Within r2SCAN meta-GGA, the (112) surface of BeGa2SiN4 in I-4 (remark: may be polar) is found to have a specific surface energy of 2.7 J/m^2.
Within r2SCAN meta-GGA, Na3InV2O8 in Pnnm is found to have a density of 3.75 g/cm3, a decomposition energy ΔEd (compound minus competing phases) of 7 meV atom⁻¹ and a cohesive energy of the solid of 5.05 eV/atom.
Within r2SCAN meta-GGA, HfTiN2 in P4/mmm, #123 is found to have a B0 of 283 GPa.
CdZn2Te3 in Cc, #9 was studied in r²SCAN+rVV10, where its net magnetic moment μ equals 0.0 μ_B/atom.